Q: What does WC give for Na₅LiS₆ (space group #38) (under biaxial strain of +2.4% in the (010) plane, other dimensions fixed)?
A: The hole effective mass m_h* harmonically averaged over directions is 0.981 m_e, the strain energy E_s is 5.538 meV atom⁻¹ and the average of the two in-plane principal stresses (tension taken as positive) is 1.624 GPa.